Simulation summary

Q: What does DFT (r2SCAN) give for a neutral Au-on-Pt antisite (next to 4 Cu and 8 Pt) in Pt4AuCu (space group P4/mmm) (24-atom cell, from the pure elements)?
A: The E_f is 0.16 eV.

Q: What does MVS give for carbon substituting for boron (3-fold site) in YNiB₄ (space group I4/mmm) (1-in-16 replacement)?
A: The near-Fermi-level density of states (DOS, window half-width ≈ 0.4 eV) is 0.267 states/eV per atom.